Compound; Space group; Functional; Result
NbNiSi2; P4/nmm; PET-OMat-S (machine-learned potential); enthalpy of formation -0.57 eV atom⁻¹
Ti2S3; C2/m; DFT-r2SCAN; volume per atom 17.5 Å³ per atom